Calculated properties

amorphous GeSe2, one HCl molecule, at one cell's bottleneck, centred 2.19 Å from the nearest atom of the undisturbed glass, closest contact H to Se 2.04 Å | r²SCAN on r²SCAN+rVV10 geometries (remark: not checked against measurements; a learned potential made the glass) | barrier to permeation (highest point of the easiest path through the glass, relative to the free gas): 0.57 eV | barrier to diffusion (highest point of the easiest path through the glass, relative to the lowest site): 0.79 eV
a-InGaO (In:Ga = 2:1), O atom (bonded to 1 In and 2 Ga at 1.82 to 2.16 Å), non-defective cell, melt-quench realization 5 | HSE06 on r²SCAN geometries (remark: such values missed their lab check; a learned potential made the glass) | quadrupole coupling C_Q of ¹⁷O: 5.75 MHz
wurtzite GaN, Mg–vacancy complex (MgGa–VGa), M_tot = 2 μ_B at q = +2, M_tot = 1 μ_B at q = +1 | HSE (remark: the same atoms are lower as another defect; the carrier changes its orbital on the way; from an extrapolated curve; such barriers missed their lab check, and real ones can be far lower) | Marcus capture barrier (electron capture at charge +2): 1.66 eV | classical capture barrier from the configuration-coordinate curves (hole capture at charge +1): 0.02 eV | Marcus capture barrier (hole capture at charge +1): 0.01 eV
near-interface Si dangling bond (three N neighbours) with an extra O, Si3N4 on polar-face GaN, interface 2 between GaN (N face, (000-1)) and amorphous Si3N4, 1.0 Å into the Si3N4 | HISS (remark: one site in one model; a lower structure may be missing; the passivant also bonds to other atoms; its rebonding leaves an atom further out short of a bond; the same calculation in HSE06 missed its lab check) | transition level above valence band of GaN (+1/-1): 2.24 eV
a-GaZnO (Ga:Zn = 1:1), O atom (of a hydroxyl; neighbours Ga at 1.89 Å (which has 4 O), Zn at 2.01 Å (4 O), Zn at 2.25 Å (4 O); H at 1.011 Å; 1.01 Å from the defect) at interstitial H (charge +1; as a hydroxyl; nearest metals Ga at 2.3 Å, Zn at 2.4 Å, Zn at 2.5 Å, Ga at 2.7 Å and Ga at 2.8 Å), 1 eV broadening, energies calibrated against the measured ZnO peak | r²SCAN with half a core hole (remark: not checked against measurements; a learned potential made the glass) | peak cross-section of the O K-edge absorption (the only peak): 1.68 Mb
dissociation of adsorbed SiH3CH3 into adsorbed CH3 and SiH3 on the Ni/Si-terminated NiSi(111) surface bearing 2.6 PF3 per nm², surface cell area 1.16 nm² | RPBE//rev-vdW-DF2 (remark: not checked against measurements) | reaction energy (each species adsorbed separately): -1.05 eV
interfacial V in the Cu(111)/Ta-TaN(0001) coincidence interface (Ta-terminated TaN, WC structure type), one solute per 0.66 nm² of interface, lattice-matched at 4:3 surface cells with a 30° twist, mismatch strain of -0.6% and -0.6% taken up by TaN | r²SCAN (remark: not checked against measurements; an idealized interface, with no sites tried inside the TaN; the host has moments that may be an artifact; the conductor would break within itself first) | free-surface segregation energy from a substitutional site in bulk Cu (negative if bound) (solute on the Cu fracture surface): -0.01 eV
O-atom transfer Ir(CH2CHCH2)(CO)3(g) + N2O(g) → IrO(CH2CHCH2)(CO)3(g) + N2(g) | PBE0-D3(BJ)//ωB97X-D3(BJ) (remark: the same calculation in ωB97M-V missed its lab check on activation energies; a far lower saddle may exist) | transition-state enthalpy at 298 K (relative to the separated reactants, singlet path, step 1 of 2): 197.2 kJ/mol
amorphous mixed oxide of indium, gallium and zinc in the atomic proportions 3:2:1, H atom (neighbours Zn at 1.85 Å (which has 3 O), In at 1.90 Å (4 O); nearest O at 2.71 and 2.71 Å) at an O vacancy holding one H (charge +1; as H on metal; the missing O was bonded to 1 In, 1 Ga and 2 Zn; nearest metals In at 2.0 Å, Zn at 2.1 Å, Zn at 2.3 Å, Ga at 2.5 Å and In at 3.6 Å) | HSE06 on r²SCAN geometries (remark: such values missed their lab check, which had only other elements; a learned potential made the glass; includes a lasting rearrangement of the glass) | quadrupole coupling C_Q of ²H: 0.044 MHz | field-gradient asymmetry η: 0.23
ScAl7N8 (Cm), interstitial Ta (Ta_i), ordered phase of the alloy | DD-RSH-CAM (remark: a lower state may be missing; not converged with the cell's size; spin-orbit coupling matters here, and is left out; less sure for a partly filled d or f shell; this method missed its lab check) | transition level below conduction band (+1/0): 1.61 eV | transition level above valence band (0/-1): 5.02 eV | transition level below conduction band (0/-1): 0.98 eV
a-GaZnO (Ga:Zn = 1:5), Zn atom (bonded to 4 O; 3.23 Å from the defect) at an O vacancy holding one H (charge -1; as H on metal; the missing O was bonded to 1 Ga and 2 Zn; nearest metals Ga at 1.5 Å, Zn at 1.5 Å, Zn at 1.9 Å, Zn at 3.1 Å and Zn at 3.2 Å) | r²SCAN (remark: not checked against measurements; a learned potential made the glass; it may ionize in a larger cell; metals trap two of the electrons, and in HSE06 such forms are almost never as stable as charge +1; without the cell's charged background, about 0.2 eV higher per unit of positive charge; with the core hole its sign may differ) | initial-state Zn 1s binding-energy shift (relative to its element's mean in the defect-free film): -0.77 eV | initial-state Zn 1s binding-energy shift (relative to the same atom without the defect): -0.20 eV
the reaction OCFO* → CO2* + F* on Cu(111) | rev-vdW-DF2 (remark: not checked against measurements) | reaction energy (each species adsorbed separately): -0.13 eV
a-InGaO (In:Ga = 3:1), O atom (bonded to 2 In and 1 Ga; 2.41 Å from the defect) at an O vacancy (charge +2; the missing O was bonded to 3 In; nearest metals In at 2.5 Å, In at 2.6 Å, In at 2.9 Å, Ga at 3.1 Å and In at 3.2 Å) | LAK on r²SCAN geometries (remark: such values missed their lab check; a learned potential made the glass; includes a lasting rearrangement of the glass) | quadrupole coupling C_Q of ¹⁷O: 4.54 MHz
fluorinated monoclinic HfO2(-111), with 18.3 F per nm², reaction Hf* + 4 F* → Hf vacancy + HfF4(g) at a top Hf atom (originally bonded to 6 F; already out on the surface, 6.3 Å from its lattice site), in a rebuilt form of the surface, 1.31 nm² cell | r²SCAN+rVV10 (remark: not checked against measurements; the surface has many rebuilt forms, and lower ones may exist; the surface is metastable, as it has a lower form) | desorption energy of the etch product: 2.60 eV
gaseous BH3(NH3), name: amminetrihydridoboron | G0W0@ωB97X-D3(BJ)//ωB97X-D3(BJ) (remark: not checked against measurements) | binding energy of occupied level 5 (counted from the highest, with levels of like energy grouped): 30.2 eV
zinc-blende GaSb, vanadium replacing Ga, most stable configuration of each charge state | HSE (remark: not checked against measurements) | change in formation energy at a hydrostatic volume change of -1.5% (charge 0): 17 meV | change in formation energy at a hydrostatic volume change of +1.5% (charge 0): -16 meV | change in formation energy at -2% biaxial strain in the (001) plane in the most favourable orientation (charge 0): 11 meV | change in formation energy at +2% biaxial strain in the (001) plane in the most favourable orientation (charge 0): -34 meV | change in formation energy at -1% strain under uniaxial stress along [110] in the most favourable orientation (charge 0): 4 meV | change in formation energy at +1% strain under uniaxial stress along [110] in the most favourable orientation (charge 0): -8 meV
the reaction SiH2Cl2* → SiHCl2* + H* on Si-terminated tetragonal WSi2(112) precovered with 6.4 Br per nm², 1.24 nm² cell | r²SCAN+rVV10//rev-vdW-DF2 (remark: the same calculation in rev-vdW-DF2 missed its lab check on clean surfaces' barriers; the surface itself rearranges; an adsorbed state may be short-lived; the layer has a lower arrangement that the search missed; the barrier may be too high, as the path starts above the reactants' lowest state; the layer rearranges into a higher form than its reference, and a lower one may exist) | activation barrier from the adsorbed reactant: 1.82 eV
AlN(10-10) with all Al on-top sites singly occupied by OH and all N on-top sites by H, band of the antisymmetric Al-N stretch of NH bonded to three Al (2 modes per cell) at the reacting site before the step O-H* + MoO2Cl2 → O-MoO2Cl* + HCl, cell area 0.9 nm² | rev-vdW-DF2 | mean length of the stretching bonds: 1.892 Å
Rh (Fm-3m), random substitution of rhodium by antimony, 2.9 defects per 100 lattice sites, static lattice, directionally averaged | r²SCAN + Kubo-Greenwood on PBEsol geometries | residual resistivity: 10.6 μΩ cm | residual resistivity per defect concentration: 3.7 μΩ cm per % of sites
alpha-quartz GeO2 (P3121), N–H complex (N_O–H_i), charge +1, spin 1/2, about C1 symmetry, nucleus: N with 1 H at 1.04 Å and 2 Ge at 1.91 to 1.92 Å, part of the defect and with the most spin | DD-PBE0 on HSE06 geometries | isotropic ¹⁴N hyperfine coupling a: 44.1 MHz | axial ¹⁴N hyperfine coupling b (A∥ = a + 2b): 44.3 MHz | quadrupole coupling eQVzz/h of ¹⁴N: 3.71 MHz | net spin on the atom (in its Voronoi cell): 0.886 electrons
La2O3(0001) (hexagonal, hydroxylated, 10.0 OH/nm²), Hf atom (bonded to 4 Cl, and to 2 O of the surface) of intact adsorbed HfCl4, adsorbed at a surface density of 0.83 × 10¹⁴ per cm² | HSE06 ΔSCF on r²SCAN+rVV10 geometries (remark: its lab check passed, but had no case like this; one of several forms of this termination; the surface is metastable, as it has a lower form; its calibration, in a metal, may not carry over; a bond of the surface opens; a little less sure, as it converged slowly; less sure for a transition metal in a compound) | core-level Hf 4f7/2 binding energy (from the vacuum level of the adsorbate-free surface, calibrated to one measured line): 20.29 eV
perovskite-type KTaO3, coherently strained (111) film, biaxial ε_∥ = -2%, R-3m symmetry, referred to pseudocubic axes with c ≥ b ≥ a | PBEsol on r²SCAN+rVV10 geometries (remark: not checked against measurements) | mean Born effective charge of O along a: -3.29 e | mean Born effective charge of O along b: -3.29 e | mean Born effective charge of O along c: -3.29 e
IrO2 (P42/mnm), interstitial Cl (Cl_i), lowest-energy site, Cl kicks out O and occupies its site, Cl coordinated by 3 Ir and 2 O, host O displaced off-lattice, Cl referenced to gas-phase Cl2 | r²SCAN (remark: not checked against measurements) | solution energy (without zero-point energy): 6.14 eV | solution energy (with zero-point energy): 6.19 eV
4H-SiC(11-20), originally bare, with an adsorbed HF density of 11.2 nm⁻², reaction HF(g) → HF(surface, split or whole), 1.07 nm² surface cell | HSE06//r²SCAN+rVV10 (remark: r2SCAN+rVV10 missed its lab check on metals; a rebuilt layer, which a real surface needn't reach) | mean reaction energy (from zero up to this coverage): -2.95 eV | mean reaction energy (from 7.5 per nm² up to this coverage): -1.12 eV
tetragonal (P42/nmc) HfO2:Tm with Tm at a cation-site fraction of 6.25% and compensating V_O at an O-site fraction of 1.56%, stress-free, Hf30Tm2O63 SQS supercell, one configuration | r²SCAN+rVV10 | volume per cation site: 33.03 Å³
Ir (Fm-3m), randomly placed Rh atoms on Ir sites, 25.0 per 100 lattice sites | r²SCAN on PBEsol geometries | density of states at the Fermi level: 0.88 states/(eV atom)
zinc-blende GaAs (F-43m), interstitial Ir, charge +2, spin 1/2, about Cs symmetry | DD-PBE0 on HSE06 geometries | net spin on all the As atoms: 0.39 electrons | net spin on all the Ga atoms: 0.19 electrons | net spin on all the Ir atoms: 0.42 electrons
monoclinic HfO2(-111) after fluorination to a coverage of 18.3 F/nm², one impact of a neutral 25 eV Br atom, incident along the surface normal, on a trajectory passing 1.14 Å from the F atom 1.0 Å above the top and 1.30 Å from the Hf atom 0.5 Å below the top, substrate at 0 K | r²SCAN molecular dynamics (remark: one trajectory, not a mean) | greatest recoil energy of any of the slab's F atoms: 3.62 eV
amorphous In-Zn oxide (In:Zn = 2:1), In atom (bonded to 5 O at 2.07 to 2.18 Å), defect-free, quenched sample 3 | r²SCAN (remark: such values missed their lab check, which had only other elements; a learned potential made the glass; the sign means little, as η is near 1) | quadrupole coupling C_Q of ¹¹⁵In: 234 MHz | field-gradient asymmetry η: 0.91
N on O's site in amorphous In-Ga oxide (In:Ga = 1:5), mean over sites, Fermi level at the conduction band minimum, against ½N2 and ½O2 | DD-PBE0 (remark: a learned potential made the glass; not checked against measurements, and a related check on crystals missed; a single hole may be bound too weakly) | formation energy (charge 0): 4.58 eV
Si–H bond cleavage in the silicon cluster model Si(SiH3)2(OH)-H by OH⁻ in aqueous solution, extra explicit waters: 3, etchant: 1 M, mechanism: associative, path: alternative to the lowest found | DLPNO-CCSD(T)/CBS//B3LYP-D4 plus ωB97M-V/SMD solvation (remark: this method missed its lab check; rough, as a constrained structure stands in for a saddle) | Gibbs energy barrier at 25 °C (largest rise from the reactants or any minimum reached first): 67.4 kJ/mol
CH3CH(CH2)CH3 on the (001) face of Al/Cu-terminated η2-CuAl in the b < c < a setting | rev-vdW-DF2 | net Bader charge on the adsorbate: -0.75 e | work function change on adsorption (one adsorbate per 1.23 nm²): -0.04 eV | highest harmonic wavenumber of the adsorbate: 2994 cm-1